Calculated properties

Calculations on a free-standing 0.7 nm thick (110) film of niobium (Nb) (Im-3m) (3 atomic layers thick, top surface covered by an ordered oxygen overlayer at 6.4 atoms nm⁻²) with PBEsol on rescaled r2SCAN geometries (remark: not checked against measurements) yield an E_ads per O atom (vs. ½ O₂, negative = exothermic, ZPE excluded) of -4.59 eV.
Calculations on a free-standing 1.24 nm thick (111) film of titanium disilicide (TiSi₂) (Fddd) (shortest axis a, longest axis c, slab of 20 atomic planes terminated by Si on both sides, cut 0.28 Å above the next Si plane, top face carrying an ordered O layer at 4.4 atoms nm⁻²) with RPBE on rescaled r2SCAN geometries (remark: not checked against measurements; partly reconstructed from the ideal cut; for the clean film: partly reconstructed from the ideal cut) yield an E_ads per O atom (vs. ½ O₂, negative = exothermic, ZPE excluded) of -3.40 eV.
With RPBE on rescaled r2SCAN geometries, we obtain for a free-standing 1.17 nm thick (001) film of tantalum arsenide (TaAs) (I4₁md) (asymmetric slab of 8 atomic layers, ordered O adlayer (8.4 atoms/nm²) on the Ta-terminated top surface) (remark: not checked against measurements) an E_ads per O atom (vs. ½ O₂, negative = exothermic, ZPE excluded) of -4.34 eV.